Simulation summary

As measured, LaF3 (P-3c1) has a Poisson's ratio of 0.32. As measured, LaF3 (hexagonal, P-3c1) has a Debye temperature of 392 K. lanthanum fluoride [P63/m, #176] was studied in PBEsol, where its elastic stiffness coefficient c33 equals 146.1 GPa, its elastic stiffness coefficient c44 equals 34.94 GPa, its ν_H equals 0.316, its polycrystalline P-wave velocity equals 4.091 km s⁻¹, its S-wave velocity of the polycrystalline material equals 2.122 km s⁻¹ and its Debye characteristic temperature from elastic data equals 279.8 K.

KIrS2 [P-3m1, #164] was studied in r2SCAN, where its elastic stiffness coefficient c33 equals 116.0 GPa, its elastic stiffness coefficient c44 equals 33.79 GPa, its ν_H equals 0.265, its polycrystalline P-wave velocity equals 4.764 km s⁻¹, its S-wave velocity of the polycrystalline material equals 2.692 km s⁻¹ and its Debye characteristic temperature from elastic data equals 326.6 K.

Within r2SCAN, TaRhAl5 [P4/mmm] (on the lattice of ZrRhAl5) is found to have an elastic stiffness coefficient c33 of 201.8 GPa, an elastic stiffness coefficient c44 of 66.12 GPa, a ν_H of 0.270, a polycrystalline P-wave velocity of 5.765 km s⁻¹, a S-wave velocity of the polycrystalline material of 3.237 km s⁻¹ and a Debye characteristic temperature from elastic data of 418.7 K.

Within r2SCAN, BeCd3S2Se2 [R3m, #160] is found to have an elastic stiffness coefficient c33 of 118.9 GPa, an elastic stiffness coefficient c44 of 15.26 GPa, a ν_H of 0.363, a polycrystalline P-wave velocity of 4.152 km s⁻¹, a S-wave velocity of the polycrystalline material of 1.925 km s⁻¹ and a Debye characteristic temperature from elastic data of 223.3 K.

Within HSE06+D3, AlS [P-3m1] is found to have an elastic stiffness coefficient c33 of 22.61 GPa, an elastic stiffness coefficient c44 of 3.90 GPa and a ν_H of 0.267.

Within PBEsol, Cs4RbAuO2S [P4/mmm, #123] is found to have an elastic stiffness coefficient c33 of 58.89 GPa, an elastic stiffness coefficient c44 of 5.06 GPa, a ν_H of 0.334, a polycrystalline P-wave velocity of 2.705 km s⁻¹, a S-wave velocity of the polycrystalline material of 1.351 km s⁻¹ and a Debye characteristic temperature from elastic data of 138.4 K.

Ag4SnSb [P4mm, #99] was studied in r2SCAN, where its elastic stiffness coefficient c33 equals 131.9 GPa, its elastic stiffness coefficient c44 equals 7.32 GPa and its ν_H equals 0.409.

Pt2AgIn4 [R-3m, #166] was studied in r2SCAN, where its elastic stiffness coefficient c33 equals 146.2 GPa, its elastic stiffness coefficient c44 equals 27.39 GPa, its ν_H equals 0.380, its polycrystalline P-wave velocity equals 3.326 km s⁻¹, its S-wave velocity of the polycrystalline material equals 1.465 km s⁻¹ and its Debye characteristic temperature from elastic data equals 175.7 K.

W2CoNiSi2 [R-3m, #166] was studied in PBEsol, where its elastic stiffness coefficient c33 equals 290.7 GPa, its elastic stiffness coefficient c44 equals 86.89 GPa, its ν_H equals 0.357, its polycrystalline P-wave velocity equals 5.384 km s⁻¹, its S-wave velocity of the polycrystalline material equals 2.540 km s⁻¹ and its Debye characteristic temperature from elastic data equals 349.8 K.

Hf6SnBi2 [P-62m, #189] was studied in PBEsol, where its elastic stiffness coefficient c33 equals 155.8 GPa, its elastic stiffness coefficient c44 equals 45.46 GPa, its ν_H equals 0.358, its polycrystalline P-wave velocity equals 3.539 km s⁻¹, its S-wave velocity of the polycrystalline material equals 1.662 km s⁻¹ and its Debye characteristic temperature from elastic data equals 197.9 K.

SrRu2Se6 [P-31m, #162] was studied in SOGGA11, where its elastic stiffness coefficient c33 equals 104.3 GPa, its elastic stiffness coefficient c44 equals 42.26 GPa, its ν_H equals 0.306, its polycrystalline P-wave velocity equals 4.405 km s⁻¹, its S-wave velocity of the polycrystalline material equals 2.327 km s⁻¹ and its Debye characteristic temperature from elastic data equals 275.6 K.

Within HSE06, RhPdP [P4/nmm] is found to have an elastic stiffness coefficient c33 of 378.6 GPa, an elastic stiffness coefficient c44 of 46.13 GPa, a ν_H of 0.340, a polycrystalline P-wave velocity of 5.475 km s⁻¹, a S-wave velocity of the polycrystalline material of 2.696 km s⁻¹ and a Debye characteristic temperature from elastic data of 372.5 K.

Within r2SCAN, Sc4RhCu3 [P4/mmm, #123] is found to have an elastic stiffness coefficient c33 of 147.8 GPa, an elastic stiffness coefficient c44 of 48.40 GPa, a ν_H of 0.334, a polycrystalline P-wave velocity of 5.222 km s⁻¹, a S-wave velocity of the polycrystalline material of 2.607 km s⁻¹ and a Debye characteristic temperature from elastic data of 339.6 K.

Co2ZrSi2 [I4/mmm, #139] was studied in HSE06, where its elastic stiffness coefficient c33 equals 369.4 GPa, its elastic stiffness coefficient c44 equals 139.9 GPa, its ν_H equals 0.229, its polycrystalline P-wave velocity equals 7.597 km s⁻¹, its S-wave velocity of the polycrystalline material equals 4.502 km s⁻¹ and its Debye characteristic temperature from elastic data equals 629.5 K.

Within r2SCAN, K2MgGeS4 [I-42m, #121] is found to have an elastic stiffness coefficient c33 of 98.21 GPa, an elastic stiffness coefficient c44 of 13.41 GPa, a ν_H of 0.252, a polycrystalline P-wave velocity of 4.466 km s⁻¹, a S-wave velocity of the polycrystalline material of 2.572 km s⁻¹ and a Debye characteristic temperature from elastic data of 295.3 K.

SrH2S2 [P-3m1, #164] was studied in LDA, where its elastic stiffness coefficient c33 equals 25.19 GPa, its elastic stiffness coefficient c44 equals 6.57 GPa and its ν_H equals 0.345.

Ga6Se5S [P3m1, #156] was studied in rev-vdW-DF2, where its elastic stiffness coefficient c33 equals 32.18 GPa, its elastic stiffness coefficient c44 equals 9.63 GPa, its ν_H equals 0.243 and its orientationally averaged effective hole mass (harmonic average) equals 0.241 mₑ.

Within HSE06+D3(BJ), C4Cl3CoO4Si [R3, #146] is found to have an elastic stiffness coefficient c33 of 20.45 GPa, an elastic stiffness coefficient c44 of 3.96 GPa and a ν_H of 0.317.

tetragonal bismuth oxyiodide was studied in rVV10, where its elastic stiffness coefficient c33 equals 33.07 GPa, its elastic stiffness coefficient c44 equals 13.11 GPa and its ν_H equals 0.266.

Within PBEsol, V3Mn2Al [P4/mmm, #123] is found to have an elastic stiffness coefficient c33 of 258.2 GPa, an elastic stiffness coefficient c44 of 100.8 GPa, a ν_H of 0.291, a polycrystalline P-wave velocity of 7.209 km s⁻¹, a S-wave velocity of the polycrystalline material of 3.914 km s⁻¹ and a Debye characteristic temperature from elastic data of 563.9 K.

Within PBEsol, Ni3CoInBi [P-6m2] is found to have an elastic stiffness coefficient c33 of 283.3 GPa, an elastic stiffness coefficient c44 of 21.39 GPa, a ν_H of 0.408, a polycrystalline P-wave velocity of 4.215 km s⁻¹, a S-wave velocity of the polycrystalline material of 1.661 km s⁻¹ and a Debye characteristic temperature from elastic data of 232.5 K.

Within LDA, LiCaBN2 [I-4m2, #119] is found to have an elastic stiffness coefficient c33 of 96.19 GPa, an elastic stiffness coefficient c44 of 4.35 GPa, a ν_H of 0.433, a polycrystalline P-wave velocity of 6.723 km s⁻¹, a S-wave velocity of the polycrystalline material of 2.303 km s⁻¹ and a Debye characteristic temperature from elastic data of 312.2 K.

Sr2LaTaO6 [R-3, #148] was studied in HSE06, where its elastic stiffness coefficient c33 equals 196.1 GPa, its elastic stiffness coefficient c44 equals 43.66 GPa, its ν_H equals 0.325, its polycrystalline P-wave velocity equals 5.570 km s⁻¹, its S-wave velocity of the polycrystalline material equals 2.839 km s⁻¹ and its Debye characteristic temperature from elastic data equals 382.3 K.

AgCo2SbTe4 [I-42m] was studied in PBEsol, where its elastic stiffness coefficient c33 equals 75.42 GPa, its elastic stiffness coefficient c44 equals 1.93 GPa and its ν_H equals 0.459.